Computed values

Within PBEsol, Cd$_2$SnSiBi$_4$ (I$\bar{4}$, no. 82) is found to have a formation energy of 0.2 eV/atom.
Within PET-OMat-S (machine-learned potential), Y3Ni2Cu (P4/mmm) is found to have a bulk modulus of 80 GPa.
BiSb$_3$Te$_6$ (Pm, no. 6) was studied in r²SCAN+D4, where its hole mass (harmonic mean over directions) equals 0.132 m_e and its energy of mixing from Sb2Te3 and Bi2Te3 in the R-3m structure equals 1.675 meV/atom.
the beryllium cadmium zinc telluride BeCd$_2$Zn$_2$Te$_5$ (R3m, no. 160) was studied in PBEsol, where its elastic Debye temperature equals 200.6 K.
PbMg$_4$SeTe$_4$ (I4/mmm, no. 139) (under 4 GPa) was studied in r2SCAN, where its lowest optical phonon at the zone centre (negative if imaginary) equals 34.41 cm⁻¹.
Within MACE-MPA-0 (machine-learned potential), the nickel silver antimonide Ni$_4$AgSb (C2/m, no. 12) is found to have a volume of 13 Å³/atom.
the barium vanadium oxide Ba$_2$VO$_4$ (I4/mmm, no. 139) was studied in r²SCAN+SOC, where its largest spin moment on one atom equals 0.972 μB and its largest orbital moment on one atom, in size equals 0.023 μB.
Within PBEsol, Ba$_2$ZnO$_2$Br$_2$ (C2/m, no. 12) is found to have a formation energy of -2.3 eV/atom.
L12 Pd3Sn (Pm-3m) (+2% biaxial strain in the (110) plane) was studied in MACE-MPA-0 (machine-learned potential) (remark: without LO-TO splitting), where its highest zone-center phonon frequency equals 186 cm-1.
Li2InGaSe4 (I-4) (at 4.5 GPa) was studied in PBEsol+D3(BJ), where its calculated band gap equals 2.2 eV.
SrCaSc$_2$P$_2$O$_2$ (Pm, no. 6) was studied in HSE06, where its calculated smallest direct gap equals 2.498 eV.
Ti2SiO6 (P-31m) was studied in HSE06, where its calculated band gap equals 2.8 eV.
Within RS-DDH, AsNO (P3$_2$, no. 145) (same cell size and shape as PNO) is found to have a calculated band gap of 4.9 eV.
Within PBEsol, Sr$_2$AgAl intermetallic (P4/mmm, no. 123) is found to have a mean Fermi velocity of 3.926 10⁵ m/s, a shear modulus (Hill average) of 17.06 GPa, a Young's modulus (Hill average) of 43.59 GPa, an elastic constant C11 of 47.53 GPa, an elastic constant C12 of 21.67 GPa and an elastic constant C13 of 28.46 GPa.
Within HSE06, SrPbO3 (R-3) (remark: doubtful) is found to have a hole mass (harmonic mean over directions) of 3.019 m_e.
BaCa$_4$Cd intermetallic (P4/mmm, no. 123) (+3% (001) biaxial strain) was studied in PBEsol, where its lowest optical phonon at the zone centre (negative if imaginary) equals 40.29 cm⁻¹.